Simulation summary

According to r2SCAN, harmonic, Nd3Cu4Sn4 [Immm] has a ⟨F⟩_Sn (r²SCAN) of 123 N/m.